DFT results

r²SCAN+rVV10 gives tetragonal Mg2SiSe4 (space group I-42m) (at 600 K) an a-axis lattice thermal conductivity of a single 100 nm grain of 1.4 W m⁻¹ K⁻¹, a lattice thermal conductivity along the b axis within a single 100 nm grain of 1.4 W m⁻¹ K⁻¹ and a phonon thermal conductivity in the c direction inside one 100 nm grain of 1.9 W m⁻¹ K⁻¹.
r²SCAN+rVV10 gives orthorhombic K2NaAlP2 (space group Ibam) (at 300 K) an a-axis lattice thermal conductivity of a single 100 nm grain of 2.2 W m⁻¹ K⁻¹, a lattice thermal conductivity along the b axis within a single 100 nm grain of 1.4 W m⁻¹ K⁻¹ and a phonon thermal conductivity in the c direction inside one 100 nm grain of 3.2 W m⁻¹ K⁻¹.
r²SCAN+rVV10 gives orthorhombic CsAuTe (space group Pmma) (at 300 K) an a-axis lattice thermal conductivity of a single 100 nm grain of 0.58 W m⁻¹ K⁻¹, a lattice thermal conductivity along the b axis within a single 100 nm grain of 0.26 W m⁻¹ K⁻¹ and a phonon thermal conductivity in the c direction inside one 100 nm grain of 0.31 W m⁻¹ K⁻¹.
r2SCAN gives La4N2S3 (space group C2/c) (at 300 K) an a-axis lattice thermal conductivity of a single 100 nm grain of 1.1 W m⁻¹ K⁻¹, a lattice thermal conductivity along the b axis within a single 100 nm grain of 1.4 W m⁻¹ K⁻¹ and a phonon thermal conductivity in the c direction inside one 100 nm grain of 1.4 W m⁻¹ K⁻¹.
r2SCAN predicts that orthorhombic NdPS (space group Pnma) (at 300 K) has an a-axis lattice thermal conductivity of a single 100 nm grain of 4.1 W m⁻¹ K⁻¹, a lattice thermal conductivity along the b axis within a single 100 nm grain of 5.7 W m⁻¹ K⁻¹ and a phonon thermal conductivity in the c direction inside one 100 nm grain of 1.9 W m⁻¹ K⁻¹.
r2SCAN predicts that Ca3GeN3 (space group R-3) (at 600 K) has an a-axis lattice thermal conductivity of a single 100 nm grain of 2.8 W m⁻¹ K⁻¹, a lattice thermal conductivity along the b axis within a single 100 nm grain of 2.8 W m⁻¹ K⁻¹ and a phonon thermal conductivity in the c direction inside one 100 nm grain of 2.6 W m⁻¹ K⁻¹.
r²SCAN+rVV10 predicts that CaYAgTe2Se (space group Cmcm) (at 300 K) has an a-axis lattice thermal conductivity of a single 100 nm grain of 1.1 W m⁻¹ K⁻¹, a lattice thermal conductivity along the b axis within a single 100 nm grain of 0.62 W m⁻¹ K⁻¹ and a phonon thermal conductivity in the c direction inside one 100 nm grain of 0.82 W m⁻¹ K⁻¹.
r2SCAN gives monoclinic Sr3Ta2O8 (space group C2/c) (at 600 K) an a-axis lattice thermal conductivity of a single 100 nm grain of 1.7 W m⁻¹ K⁻¹, a lattice thermal conductivity along the b axis within a single 100 nm grain of 1.6 W m⁻¹ K⁻¹ and a phonon thermal conductivity in the c direction inside one 100 nm grain of 2.1 W m⁻¹ K⁻¹.
r2SCAN gives TmBi2O4Cl (space group P4/mmm) (at 600 K) an a-axis lattice thermal conductivity of a single 100 nm grain of 3.7 W m⁻¹ K⁻¹, a lattice thermal conductivity along the b axis within a single 100 nm grain of 3.7 W m⁻¹ K⁻¹ and a phonon thermal conductivity in the c direction inside one 100 nm grain of 0.58 W m⁻¹ K⁻¹.
r²SCAN+rVV10 predicts that CsPSeS2 (space group Immm) (at 300 K) has an a-axis lattice thermal conductivity of a single 100 nm grain of 1.0 W m⁻¹ K⁻¹, a lattice thermal conductivity along the b axis within a single 100 nm grain of 0.34 W m⁻¹ K⁻¹ and a phonon thermal conductivity in the c direction inside one 100 nm grain of 0.53 W m⁻¹ K⁻¹.
r2SCAN gives orthorhombic BaSbO2Cl (space group Cmcm) (at 300 K) an a-axis lattice thermal conductivity of a single 100 nm grain of 2.3 W m⁻¹ K⁻¹, a lattice thermal conductivity along the b axis within a single 100 nm grain of 1.1 W m⁻¹ K⁻¹ and a phonon thermal conductivity in the c direction inside one 100 nm grain of 5.9 W m⁻¹ K⁻¹.
r2SCAN predicts that orthorhombic Mg2RhIrO8 (space group Cmmm) (at 300 K) has an a-axis lattice thermal conductivity of a single 100 nm grain of 9.4 W m⁻¹ K⁻¹, a lattice thermal conductivity along the b axis within a single 100 nm grain of 6.8 W m⁻¹ K⁻¹ and a phonon thermal conductivity in the c direction inside one 100 nm grain of 27 W m⁻¹ K⁻¹.